First-principles data

crystal  case  theory  remark  energy of the transition state relative to the gas-phase reactant [eV]
reaction Al(CH3CH(CH2)CH3)3* → Al(CH3CH(CH2)CH3)2* + CH3CH(CH2)CH3* on Al-terminated RuAl(100) precovered with 1.9 Me-amd per nm²  1.61 nm² cell, Me-amd: N,N'-dimethylacetamidinate  optB88-vdW//rev-vdW-DF2  the same calculation in rev-vdW-DF2 missed its lab check on clean surfaces' barriers; the barrier may be far too high, as the path may not begin at the reactant's lowest pose; the saddle has no imaginary mode on a rigid slab; any barrier to entering the layer is left out  -1.08